Calculated properties

spin-polarised G0W0@r²SCAN run on ZnNiRuO4 in Imma, start: r²SCAN finished: energy of the lowest unoccupied d state above the CBM (G0W0 from r2SCAN) = 0.00 eV
spin-polarised G0W0@r²SCAN run on nickel(II) niobate in P4_2/mnm finished: energy of the lowest unoccupied d state above the CBM (G0W0 from r2SCAN) = 0.00 eV
spin-polarised G0W0@r²SCAN run on NaRuO3 in Pnma, start: r²SCAN finished: energy of the lowest unoccupied d state above the CBM (G0W0 from r2SCAN) = 0.00 eV
spin-polarised G0W0@r²SCAN run on BaFe2S4 in I422, start: r²SCAN finished: energy of the lowest unoccupied d state above the CBM (G0W0 from r2SCAN) = 0.00 eV
spin-polarised G0W0@r²SCAN run on 2H-copper(I) ferrite in P6_3/mmc, start: r²SCAN finished: energy of the lowest unoccupied d state above the CBM (G0W0 from r2SCAN) = 0.00 eV
spin-polarised G0W0@r²SCAN run on Mn2FeRuO6 in R3, start: r²SCAN finished: energy of the lowest unoccupied d state above the CBM (G0W0 from r2SCAN) = 0.00 eV
spin-polarised G0W0@r²SCAN run on alpha-diiron trioxide in R-3c, start: r²SCAN finished: energy of the lowest unoccupied d state above the CBM (G0W0 from r2SCAN) = 0.00 eV
spin-polarised G0W0@r²SCAN run on spinel cobaltosic oxide, start: r²SCAN finished: energy of the lowest unoccupied d state above the CBM (G0W0 from r2SCAN) = 0.00 eV